At the PBEsol ΔSCF on HSE06 geometries level, a Si atom (bonded to 2 O at 1.61 to 1.63 Å and 2 Si at 2.31 to 2.34 Å; bonded to the added O; 0.6 Å into the Si from the interface) at interstitial O (charge 0; 2.0 Å into the Si from the interface) in a stack of SiO$_{2}$/Si(110) (remark: atoms' shifts narrowly missed their lab check; one small model of the interface; the frozen core made Si's shifts 12% too large in test molecules) shows a Si 2p chemical shift relative to the same atom in the absence of the defect of 0.55 eV, a Si 2p binding-energy shift excluding final-state screening, vs. the same atom with no defect of 0.10 eV and a core-hole screening contribution to the Si 2p shift with respect to the same atom in the absence of the defect of 0.45 eV.